Formula & Space group & System & Theory & Remark & Work function [eV] \\
\hline
Rh$_{5}$Si$_{3}$ (010) & Pbam & 15.2 Å film & OFR2 & - & 4.3 \\
Cu$_{3}$Ag & - & (110)-oriented slab, about 8 Å thick ({100} on the underlying cubic axes), with Rh for the outermost Ag & HSE03 & - & 4.5 \\
Nb$_{2}$CSSe & - & V$_\text{S}^{×}$ in a sheet, 35-atom cell & HSE06 & doubtful & 5.2 \\
CoRh$_{2}$ (10$\bar{1}$0) & P$\bar{3}$m1 & 4.6 Å film & r2SCAN+rVV10 & - & 4.8 \\